{"compound": "CaAgGaSe2S", "space_group": "P1", "method": "LDA", "harmonic mean of the directional hole effective masses [m0]": 1.024}
{"compound": "Rb2HfF4Cl2", "space_group": "C2/m, #12", "method": "LDA", "remark": "doubtful", "harmonic mean of the directional hole effective masses [m0]": 2.155}
{"compound": "ZrTe2S6", "space_group": "C2/m, #12", "method": "r2SCAN+D3(BJ)", "remark": "doubtful", "harmonic mean of the directional hole effective masses [m0]": 0.383}
{"compound": "Au2CdSiSeS2Te", "space_group": "Cm, #8", "method": "v2-sregTM", "harmonic mean of the directional hole effective masses [m0]": 0.413}
{"compound": "K2Na2PbO4", "space_group": "C2/m", "method": "TASK", "remark": "doubtful", "harmonic mean of the directional hole effective masses [m0]": 3.862}
{"compound": "ordered Mg0.5Zn0.5In2O4", "space_group": "F-43m, #216", "method": "optPBE-vdW", "remark": "doubtful", "harmonic mean of the directional hole effective masses [m0]": 1.660}
{"compound": "At2Cl", "space_group": "C2, #5", "method": "rVV10", "remark": "doubtful", "harmonic mean of the directional hole effective masses [m0]": 1.399}
{"compound": "KRhTe2", "space_group": "R-3m", "method": "LDA", "harmonic mean of the directional hole effective masses [m0]": 0.577}
{"compound": "ordered Ga0.8Al0.2N", "space_group": "R3m, #160", "method": "SCAN+rVV10", "harmonic mean of the directional hole effective masses [m0]": 0.472}
{"compound": "Ba2LaAsO6", "space_group": "C2/m", "method": "PBEsol+D3", "harmonic mean of the directional hole effective masses [m0]": 1.663}
{"compound": "Mg2ZnCd2O5", "space_group": "Imm2", "method": "LDA", "harmonic mean of the directional hole effective masses [m0]": 1.134, "energy of mixing ΔE_mix (reference states: Mg2Zn3O5 and Mg2Cd3O5, both in space group Imm2) [meV atom⁻¹]": 0.128}
{"compound": "Ag2N2C2SO", "space_group": "Pm, #6", "method": "LDA", "remark": "doubtful", "harmonic mean of the directional hole effective masses [m0]": 0.696}